DFT results

Formula & Symmetry & Case & Functional & Remark & Result & experiment \\
\hline
tetragonal Ag2Au2InSb & P-4m2 & - & r2SCAN meta-GGA & - & computed band gap 0.00 eV & - \\
tetragonal Cu2NiPt & P4/mmm & - & DFT-LDA & - & density of states within about 0.2 eV of the Fermi level 1.178 states/eV per atom & - \\
Ga2AlPAs2 & P3m1 & -0.75% biaxial strain in the (0001) plane & r2SCAN meta-GGA & - & energy relative to the unstrained cell 1.523 meV/atom; mean in-plane stress, positive in tension -1.432 GPa & - \\
tetragonal AlB3N4 & P-4m2 & uniaxial strain ε = -1.5% along [110] & vdW-DF3-opt1 & - & energy relative to the unstrained cell 2.300 meV/atom; uniaxial stress, positive in tension -6.887 GPa & - \\
AlB2-type B2Hf & - & uniaxial strain ε = +1% along [1-100] & r2SCAN meta-GGA & - & mean transverse strain -0.150 % & - \\
trigonal MgSi2SrZn2 & P-3m1 & - & r2SCAN meta-GGA & - & volume 20.2 Å³ per atom & - \\
rhombohedral CdF6Na3 & R3 & - & DFT (PBEsol) & doubtful: the average over energy may be far from the value at the Fermi level itself, and can even change the other way & density of states within about 0.2 eV of the Fermi level 1.038 states/eV per atom & - \\
rhombohedral SSc2Te & R3m & +2% (11-20) biaxial strain & vdW-DF & - & mean Fermi velocity 2.333 10⁵ m/s; energy relative to the unstrained cell 8.146 meV/atom; mean in-plane stress, positive in tension 2.828 GPa & - \\
trigonal AlF6LiRb2 & P-3m1 & - & revTPSS & doubtful: it includes the strain energy of another functional's geometry & formation energy -3.18 eV per atom & - \\
monoclinic Be2Br3I & Cm & - & HSE06+D3 & - & density 3.407 g/cm³; mean distance to the nearest neighbour 2.220 Å; lattice constant a 12.56 Å; lattice constant b 5.648 Å; lattice constant c 5.923 Å; β of the conventional cell 116.8 ° & - \\
orthorhombic H3LiNaRb & Imm2 & - & r²SCAN+D3(BJ) & - & volume 15.4 Å³ per atom & - \\
trigonal AlIn5N6 & P3m1 & - & HSE06 hybrid DFT & - & computed band gap 1.04 eV & - \\
Na2InGaSe4 & I-4 & - & PET-OMat-S (machine-learned potential) & - & volume 29.7 Å³ per atom & - \\
Pb3CdSnS5 & R3m & -1% uniaxial strain along [0001] & DFT (PBEsol) & - & computed smallest direct gap 0.180 eV & - \\
Ti4TaWAl6 & C2/m & - & WC & - & density of states within about 0.4 eV of the Fermi level 0.684 states/eV per atom & - \\
tetragonal CuGaTe4Zn2 & I-42m & - & r2SCAN meta-GGA & - & volume 27.9 Å³ per atom & - \\
rhombohedral Ca4Se3Te & R-3m & same cell size and shape as Sr4TeSe3 & DFT (PBEsol) & - & computed band gap 1.72 eV & - \\
cubic CoIr3 & Pm-3m & - & rSCAN & doubtful: a missing or small moment may come from starting with too little spin, or none & volume 13.3 Å³ per atom & - \\
SnPbGe4 & Imm2 & - & vdW-DF-cx & without LO-TO splitting & highest zone-center phonon 264 cm⁻¹ & - \\
rhombohedral AuFRb2 & R-3m & - & SevenNet-l3i5 (machine-learned potential) & - & formation energy -1.43 eV per atom & - \\
monoclinic KNaNb2O6 & Pm & -1.5% (001) biaxial strain & r2SCAN meta-GGA & - & static dielectric constant 45.7 & unstrained K0.5Na0.5NbO3 (alloy, Amm2): static permittivity 420 (ceramic, hot-pressed) \\
SrZrF6 & Cmme & - & DFT (PBEsol) & - & static dielectric constant 11.6 & - \\
cubic Cu4MgPt & F-43m & - & DFT (PBEsol) & - & computed band gap 0.00 eV & - \\
orthorhombic PdPtTa2 & Cmmm & +1.5% (001) biaxial strain & DFT (PBEsol) & without LO-TO splitting & highest zone-center phonon 188 cm⁻¹ & - \\